Calculated properties

Crystal  Case  Theory  Remark  s-like net spin within the atom's PAW radius [electrons]  Atomic p spin population (PAW sphere) [electrons]  d spin density integrated over the atom's PAW sphere [electrons]
amorphous InGaZnO4 (cooled at 3 K/ps)  In atom (neighbours O at 2.10, 2.17, 2.20, 2.20 and 2.48 Å; nearest metal Ga at 2.93 Å; 1.89 Å from the defect) at an O vacancy (charge +1; the missing O was bonded to 2 In and 1 Ga; nearest metals Ga at 1.7 Å, In at 1.9 Å, In at 2.4 Å, Zn at 3.2 Å and Zn at 3.3 Å)  r²SCAN  a learned potential made the glass; this form is never the stable one in HSE06  0.035  0.045  0.016